First-principles data

When Sn2GeTe3 (P-3m1) is calculated with DFT (PBE), the cell volume per atom is 31 Å3/atom.

We ran r2SCAN+rVV10 on AlIn2ScO6 (P-6m2, No. 187) and found that its cell volume per atom is 12 Å3/atom.